Calculated properties

With r²SCAN+rVV10, we obtain for bare Ta(110) following oxygen adsorption, 1.1 × 10¹⁴ cm⁻² O added (0.92 nm² cell) a ⟨q_Bader⟩ before modification, surface Ta sites taking up 1 added O of -0.12 e, a mean net atomic charge (Bader) after modification, surface Ta with 1 added O neighbours of 0.35 e, a mean Ta–Ta back-bond length before modification, for back bonds that stay intact, surface Ta bonded to 1 of the added O of 2.825 Å and a mean bond distance from surface Ta carrying 1 added O to its back-bonded Ta neighbours, intact bonds, after modification of 2.880 Å.

Calculations on bare Nb(110) following oxygen adsorption, 6.5 × 10¹⁴ cm⁻² O added (0.92 nm² cell) with r²SCAN+rVV10 yield a ⟨q_Bader⟩ before modification, surface Nb sites taking up 2 added O of -0.10 e, a mean net atomic charge (Bader) after modification, surface Nb with 2 added O neighbours of 0.70 e, a mean Nb–Nb back-bond length before modification, for back bonds that stay intact, surface Nb bonded to 2 of the added O of 2.827 Å and a mean bond distance from surface Nb carrying 2 added O to its back-bonded Nb neighbours, intact bonds, after modification of 2.914 Å.

Calculations on bare Ag(111) following fluorine adsorption, 6.9 × 10¹⁴ cm⁻² F added (0.86 nm² cell) with r²SCAN+rVV10 yield a ⟨q_Bader⟩ before modification, surface Ag sites taking up 1 added F of -0.02 e, a mean net atomic charge (Bader) after modification, surface Ag with 1 added F neighbours of 0.26 e, a mean Ag–Ag back-bond length before modification, for back bonds that stay intact, surface Ag bonded to 1 of the added F of 2.881 Å and a mean bond distance from surface Ag carrying 1 added F to its back-bonded Ag neighbours, intact bonds, after modification of 2.859 Å.

Calculations on Si3N4(10-10) (β phase, clean surface + 0.8 adsorbed HBr per nm²) (1.32 nm² cell) with r²SCAN+rVV10 (remark: a rebuilt layer, which a real surface needn't reach) yield a ⟨q_Bader⟩ before modification, surface Si sites taking up 1 added Br of 3.12 e, a mean net atomic charge (Bader) after modification, surface Si with 1 added Br neighbours of 3.13 e, a mean d(Si–N) of intact back bonds, pre-modification, surface Si receiving 1 added Br of 1.644 Å and an average backbond length to N after the modification for surface Si bound to 1 of the added Br (intact backbonds only) of 1.720 Å.

With r²SCAN+rVV10, we obtain for initially clean Si(111)-(2×2) adatom–rest-atom surface after adsorption of 3.9 I atoms per nm² (1.53 nm² cell) (remark: a rebuilt layer, which a real surface needn't reach) a ⟨q_Bader⟩ before modification, surface Si sites taking up 1 added I of 0.08 e, a mean net atomic charge (Bader) after modification, surface Si with 1 added I neighbours of 0.48 e, a mean Si–Si back-bond length before modification, for back bonds that stay intact, surface Si bonded to 1 of the added I of 2.413 Å and a mean bond distance from surface Si carrying 1 added I to its back-bonded Si neighbours, intact bonds, after modification of 2.415 Å.

Calculations on initially unpassivated TiN(100) with iodine adsorbed to an areal density of 11.2 atoms/nm² (0.71 nm² cell) with r²SCAN+rVV10 (remark: a rebuilt layer, which a real surface needn't reach) yield a mean Bader charge of lifted surface Ti bonded to 6 I from the added atoms, before modification of 1.84 e and a mean q_Bader(Ti) after modification, lifted surface Ti bonded to 6 added I atoms of 1.69 e.

With r²SCAN+rVV10, we obtain for initially clean monoclinic WO3(001) with 5.5 O atoms per nm² replaced by S (1.08 nm² cell) a ⟨q_Bader⟩ before modification, surface W sites taking up 1 added S of 3.12 e, a mean net atomic charge (Bader) after modification, surface W with 1 added S neighbours of 2.82 e, a mean d(W–O) of intact back bonds, pre-modification, surface W receiving 1 added S of 1.936 Å and an average backbond length to O after the modification for surface W bound to 1 of the added S (intact backbonds only) of 1.936 Å.

With r²SCAN+rVV10, we obtain for initially bare NbN(100) in which 7.7 N per nm² have been substituted by O (0.78 nm² cell) (remark: a rebuilt layer, which a real surface needn't reach) a mean Bader charge of lifted surface Nb bonded to 3 O from the added atoms, before modification of 1.81 e and a mean q_Bader(Nb) after modification, lifted surface Nb bonded to 3 added O atoms of 1.88 e.